DFT results

crystal, symmetry, case, functional, remark, work function [eV]
Nb, -, "(001)-cut slab, approximately 10 Å thick, with Ti on the outermost Nb sites", PBE, -, 3.34
rhombohedral AgInTe2 (silver indium telluride), "R-3m, rhombohedral", "(11-20)-oriented surface, t_film = 8.4 Å", PBEsol, -, 4.79
NbWS3Se, -, "Cl-on-Se substitution (Cl_Se) in a sheet, 16.7% Cl substitution", PBEsol, doubtful, 5.80
TiGeSi, P2/c, "(001) surface, 9.1 Å film", PBE, -, 4.65
orthorhombic WP, -, "(001)-oriented surface, t_film = 9.3 Å", vdW-DF-cx, -, 4.97
monoclinic Ti2PtNiSi2 (titanium platinum nickel silicide), "P2_1/m, monoclinic", "(010)-oriented surface, t_film = 7.4 Å", PBEsol, -, 4.62
monoclinic Ni3Sn4 intermetallic, "C2/m, monoclinic", "(001)-oriented surface, t_film = 5.1 Å", PBE, -, 4.35
FePtNi2, Imma, "(110) surface, 8.5 Å film", BLYP, -, 4.71